| formula | space group | case | functional | result |
|---|---|---|---|---|
| NbMo | No. 227 | lattice fixed to that of VMo | r²SCAN | average nearest-neighbour interatomic distance 2.653 Å; mean distance d_avg of the 8 nearest atoms from the Nb site 2.653 Å |
| AlBNAs | No. 25 | lattice fixed to that of AlBNP | r²SCAN | average nearest-neighbour interatomic distance 1.784 Å; mean distance d_avg of the 2 nearest atoms from the As site 2.058 Å |